| formula | symmetry | method | result |
|---|---|---|---|
| Ru₂VO₇ | P2/c, #13 | r²SCAN+rVV10 | calculated density 5.88 g/cc; energy above the lowest-energy combination of other phases 10 meV per atom; E_coh 5.44 eV/atom |
| YPSe₃ | P6₃/m, #176 | r²SCAN+rVV10 | average volume per atom 21.1 A^3/atom |
| Nb₅Co₃ | P4/mmm, #123 | DFT (r2SCAN) | shear modulus 55 GPa; Young modulus 151 GPa |
| LiBaRuF₆ | P2₁/c, #14 | DFT (r2SCAN) | bulk modulus B0 45 GPa |
| Nb₆TcBi | Pm-3, #200 | DFT (r2SCAN) | shear modulus 72.3 GPa; Young modulus 192 GPa |
| Cu₂RuO₆ | P321, #150 | DFT (r2SCAN) | net magnetization 0.06 μB/atom |
| Lu₂RuO₆ | C2/c, #15 | hybrid DFT (HSE06) | calculated band gap 2.22 eV |
| NiSi₉ | P-3m1, #164 | DFT (r2SCAN) | net magnetization 0.00 μB/atom |